Simulation summary

According to HSE, Ag on In's site in zinc-blende InP in F-43m (charge -2) has an on-site force constant of Ag (in any direction) of 4.4 eV/Å². According to GGA-PBEsol, Ag_Al in AlN (aluminum nitride) (charge -2) (remark: from a small supercell, whose images affect the defect strongly) has an on-site force constant of Ag (softest direction) of 6.4 eV/Å², an on-site force constant of Ag (intermediate direction) of 6.4 eV/Å² and an on-site force constant of Ag (stiffest direction) of 8.2 eV/Å². According to HSE, Agᵢ in Si (silicon) (charge +1) has an on-site force constant of Ag (in any direction) of 5.7 eV/Å². According to HSE, Ag_Ga in GaN (gallium nitride) (charge -2) has an on-site force constant of Ag (softest direction) of 6.1 eV/Å², an on-site force constant of Ag (intermediate direction) of 6.1 eV/Å² and an on-site force constant of Ag (stiffest direction) of 7.6 eV/Å².